Calculated properties

With PET-MAD-S 1.6 (machine-learned potential), we obtain for Ge₂Pb₃Si₃ (Pmm2) a shear modulus (Hill average) of 22.99 GPa, a Young's modulus (Hill average) of 60.36 GPa, a highest zone-centre vibration of the computed cell of 352.2 cm⁻¹, an energy of mixing from Pb3Ge5 and Pb3Si5 in the Pmm2 structure of 19.96 meV/atom, a Poisson's ratio (Hill average) of 0.313 and a longitudinal speed of sound in a polycrystal of 3.657 km/s.
With PBEsol, we obtain for CdSeTeZn (R3m) a shear modulus (Hill average) of 19.58 GPa, a Young's modulus (Hill average) of 52.13 GPa, an elastic constant C11 of 82.62 GPa, an elastic constant C12 of 37.50 GPa and an elastic constant C13 of 33.42 GPa.
Calculations on Al₂CuTi₃ (P2/m) with EAM (force field) yield a shear modulus (Hill average) of 32.32 GPa, a Young's modulus (Hill average) of 87.50 GPa, a Poisson's ratio (Hill average) of 0.354, a longitudinal speed of sound in a polycrystal of 5.699 km/s, a transverse speed of sound in a polycrystal of 2.712 km/s and an elastic Debye temperature of 357.1 K.
Calculations on AuBa₂NaO₄ (P4/mmm) with PBEsol yield a shear modulus (Hill average) of 46.31 GPa, a Young's modulus (Hill average) of 117.4 GPa, a Poisson's ratio (Hill average) of 0.268, a longitudinal speed of sound in a polycrystal of 4.540 km/s and a transverse speed of sound in a polycrystal of 2.558 km/s.